r²SCAN predicts that an In atom (bonded to 5 O at 2.06 to 2.18 Å) in amorphous multicomponent oxide with In, Ga and Zn cations in a mole ratio of 2:3:1 (pristine, quenched model 7) (remark: such values missed their lab check, which had only other elements; a learned potential made the glass) has an indium-115 quadrupolar coupling C_Q of 109 MHz and a η<sub>Q</sub> of 0.78.